{"formula": "Li₄SrAs₂", "sg": "R3̄m, rhombohedral", "xc": "HSE06", "calculated E_gap [eV]": 1.48}
{"formula": "BiNiTe", "sg": "P3m1, trigonal", "xc": "r2SCAN+rVV10", "reflectance at a wavelength of 450 nm [%]": 59, "reflectance at a wavelength of 550 nm [%]": 64, "reflectance at a wavelength of 633 nm [%]": 59, "reflectance at a wavelength of 650 nm [%]": 59}
{"formula": "Na₆MnBr₆Cl₂", "sg": "Fm3̄m, cubic", "xc": "r2SCAN+U+rVV10", "closest Mn–Br contact distance [Å]": 2.72, "closest Na–Cl contact distance [Å]": 2.88}
{"formula": "TiWMn", "sg": "I4mm", "xc": "r²SCAN", "average volume per atom [A^3/atom]": 14.1}
{"formula": "KSrCrO₄", "sg": "Pnma, orthorhombic", "xc": "r2SCAN+U shifted to the HSE06 gap", "n(0)": 1.87, "high-frequency relative permittivity": 3.50, "refractive index n (λ = 589 nm)": 1.96, "optical birefringence (λ → ∞)": 0.013, "optical anisotropy Δn (589 nm)": 0.060, "direct absorption onset at α = 1 μm⁻¹ [eV]": 2.24}
{"formula": "Ca(PF6)F", "sg": "P-1", "xc": "r²SCAN", "elastic constant C24 [GPa]": 2.6, "elastic constant C25 [GPa]": 2.0, "elastic constant C26 [GPa]": -20.8, "elastic constant C34 [GPa]": -8.8, "elastic constant C35 [GPa]": -9.1, "elastic constant C36 [GPa]": -0.6}
{"formula": "YHfRhIr", "sg": "F4̄3m, cubic", "xc": "r²SCAN", "average QTAIM charge of Y [e]": 1.66, "average QTAIM charge of Hf [e]": 1.67, "average QTAIM charge of Rh [e]": -1.33, "average QTAIM charge of Ir [e]": -2.00}
{"formula": "Ca₃ZnO₄", "sg": "Pmn2₁, orthorhombic", "xc": "r²SCAN", "hole effective mass along c [m_e]": 0.78, "hole eff. mass (a direction) [m_e]": 19}
{"formula": "Ra(H₂S)(SH)₂", "sg": "Pmc2₁, orthorhombic", "xc": "r2SCAN+rVV10", "average Bader volume of Ra [Å³]": 31.4, "average Bader volume of H [Å³]": 6.6, "average Bader volume of S [Å³]": 32.2}
{"formula": "K₂PtPaO₆", "sg": "Fm3̄m, cubic", "xc": "r²SCAN", "imaginary part of the interband dielectric function at 0.5 eV": 0.08, "imaginary part of the interband dielectric function at 0.75 eV": 0.15, "imaginary part of the interband dielectric function at 1 eV": 0.80, "imaginary part of the interband dielectric function at 1.25 eV": 0.67, "imaginary part of the interband dielectric function at 1.5 eV": 0.65, "imaginary part of the interband dielectric function at 2 eV": 0.19}
{"formula": "KGaSnS₄", "sg": "P1̄, triclinic", "xc": "r2SCAN+rVV10", "ΔE_hull [meV/atom]": 31, "cohesive energy (E_coh) [eV per atom]": 3.73, "density [g/cm3]": 3.13, "ΔEf with SOC [eV per atom]": -0.906, "experimental value": "KGaSnS4 (cubic, Pa-3): density = 3.19 g/cm³ (X-ray density)"}
{"formula": "Ag₂ZrF₆", "sg": "P4₂/mnm, tetragonal", "xc": "r²SCAN", "energy separation ΔE to the next valence band [eV]": 0.00}
{"formula": "La4As2N2Se", "sg": "C2/m", "xc": "r2SCAN+rVV10", "imaginary part of the interband dielectric function at 0.5 eV": 0.79, "imaginary part of the interband dielectric function at 0.75 eV": 1.7, "imaginary part of the interband dielectric function at 1 eV": 1.7, "imaginary part of the interband dielectric function at 1.25 eV": 1.8, "imaginary part of the interband dielectric function at 1.5 eV": 1.6, "imaginary part of the interband dielectric function at 2 eV": 2.7}
{"formula": "Ti9ZnGa2", "sg": "P4/mmm", "xc": "r²SCAN", "number of 3d electrons per titanium atom in filled states": 3.0, "occupied Ti 3d band center relative to the Fermi level [eV]": -1.25, "number of 3d electrons per zinc atom in filled states": 9.9, "occupied Zn 3d band center relative to the Fermi level [eV]": -7.03, "number of 4s electrons per gallium atom in filled states": 1.2, "occupied Ga 4s band center relative to the Fermi level [eV]": -7.04}
{"formula": "SrBiBS4", "sg": "P21/m", "xc": "HSE06", "calculated E_gap [eV]": 2.42}
{"formula": "Pt₂Ag₃Au₄", "sg": "C2/m, monoclinic", "xc": "r²SCAN", "formation enthalpy [eV per atom]": -0.04}
{"formula": "ZnC2O4N4H6", "sg": "Pc", "xc": "r2SCAN+rVV10", "[101] hole mass [m_e]": 1.1, "hole effective mass along the b axis [m_e]": 3.5, "hole eff. mass (20° from [101̄]) [m_e]": 20}
{"formula": "Hf₄N", "sg": "Pm3̄m, cubic", "xc": "r²SCAN", "imaginary part of the interband dielectric function at 3 eV": 14, "imaginary part of the interband dielectric function at 5 eV": 7.3}
{"formula": "Ag₂PdO₂", "sg": "Immm, orthorhombic", "xc": "HSE06", "calculated E_gap [eV]": 1.12}
{"formula": "CoNiB₂", "sg": "Amm2, orthorhombic", "xc": "r²SCAN", "magnitude of the Ni quadrupole coupling constant [MHz]": 10.3, "highest ν_NQR(Ni) [MHz]": 5.15}
{"formula": "Ca₃Pd₄Sn₄", "sg": "I4̄3m, cubic", "xc": "r²SCAN", "average volume per atom [A^3/atom]": 24.2}
{"formula": "Ca₃Ag₂Zn₄", "sg": "C2/m, monoclinic", "xc": "r²SCAN", "number of 4d electrons per silver atom in filled states": 9.9, "occupied Ag 4d band center relative to the Fermi level [eV]": -5.14, "number of 3d electrons per zinc atom in filled states": 10, "occupied Zn 3d band center relative to the Fermi level [eV]": -7.46}
{"formula": "CsV(SO₄)₂", "sg": "P3̄, trigonal", "xc": "r2SCAN+U", "hole effective mass mh* in the (001) plane [m_e]": 3.8}
{"formula": "Cu₂MgBr₄", "sg": "I4̄2m, tetragonal", "xc": "r2SCAN+rVV10", "ΔE_hull [meV/atom]": 76, "cohesive energy (E_coh) [eV per atom]": 3.15, "density [g/cm3]": 4.42}